When a V(Se)⁰ center (site 5 of 7) in trigonal ordered WSe1.75Te0.25 (P3m1) (supercell size: 36 atoms, reference: pure elements) is calculated with PBE+D3(BJ), the ΔEf is 3.13 eV.
When Al substituting for Si in stishovite (SiO2) (P42/mnm) (1 in 8) is calculated with r2SCAN, the substitution energy E_sub is 0.99 eV.
We ran PBE on monoclinic Fe4Ni3PdB8 (Cm) and found that its average distance from Ni to its 7 nearest neighbors is 2.211 angstrom and its average distance from Pd to its 7 nearest neighbors is 2.261 angstrom.
We ran MACE-MPA-0 (machine-learned potential) on a (010) slab of orthorhombic Al2GaAs3 (Imm2) (12.2 Å thick film) and found that its surface formation energy is 0.66 J/m².
We ran MACE-MPA-0 (machine-learned potential) on orthorhombic Ru3Ni (Cmc21) and found that its bulk modulus K is 303 GPa.
We ran PW91 on a 2D sheet of trigonal Pt2SSe2Te (P3m1) (2-layer) and found that its DOS within ~0.2 eV of EF is 0.252 states/eV per atom.
We ran MS2 on cubic ordered Al0.75In0.25Sb (P-43m) and found that its excess enthalpy over a mechanical mixture of F-43m InSb and F-43m AlSb is 6.574 meV/atom.
When rhombohedral SbGaSe2Te (R3m) is calculated with LDA, the DOS within ~0.4 eV of EF is 0.213 states/eV per atom.
When rhombohedral GaBN2 (R3m) is calculated with PET-OMat-S (machine-learned potential), the E_f is -0.48 eV/atom.
We ran GFN1-xTB (tight binding) on trigonal WMoSeS3 (P3m1) and found that its bulk modulus K is 57 GPa.
We ran PBEsol on CsCl-type CsAu (Pm-3m) and found that its computed minimum direct band gap is 1.720 eV.
When a (10-10) slab of hexagonal VSe (P63/mmc) (6.3 Å thick film) is calculated with PBEsol, the WF is 4.55 eV.